DFT results

formula; space group; case; functional; remark; result; observed
Ti4PdCu; Cmmm; -; PBEsol+DMFT at 600 K with a fixed double counting, paramagnetic; -; "gap in the paramagnetic DMFT spectral function 0.0 eV; m*/m_band (DMFT) 1.20; γ_DMFT per f.u. 8.6 mJ/(mol K²); largest DMFT instantaneous local moment m_inst along the spin quantisation axis 1.67 μB; largest persistent on-site moment along one axis in the paramagnetic DMFT solution 0.10 μB"; -
MgTi₅N₆; C2/m, monoclinic; (131) surface plane; r²SCAN; -; WF 2.73 eV; -
Sb2Te3; Pnma; -; HSE06; -; calculated Eg^dir 0.96 eV; -
V₂Cr₂C₃; Cmcm, orthorhombic; -; r²SCAN; -; formation energy -0.26 eV/atom; -
Pr₂Co₂SnC; Immm, orthorhombic; -; r²SCAN; -; "density ρ 7.40 g cm⁻³; energy above the convex hull of competing phases 111 meV per atom; DOS at the Fermi level 0.88 per eV per atom"; -
Th₂Cu₂Sn; Cmmm, orthorhombic; -; r2SCAN+rVV10; -; calculated energy band gap 0.00 eV; -
Ga₂SiTe; I-42d, tetragonal; (211) surface plane; r²SCAN; -; surface energy 0.72 J m-2; -
Li₂Mn₃F₈; R-3m, rhombohedral; -; r2SCAN+U; -; "modulus of rigidity 22 GPa; Young's modulus E 59 GPa"; -
Mn₂Fe₃; C2/c, monoclinic; (22-1) surface plane; r²SCAN; perhaps lowered by a distortion; surface energy 1.84 J m-2; -
Bi2O3; P-421c; -; HSE06; -; calculated Eg^dir 2.56 eV; band gap = 2.58 eV (β, tetragonal)
BiInS₂; Cmcm, orthorhombic; -; HSE06; -; calculated energy band gap 0.00 eV; -
GaOF; Pnma; -; derived from G0W0@r2SCAN; -; calculated Eg^dir (G0W0, no excitonic effects) 5.92 eV; -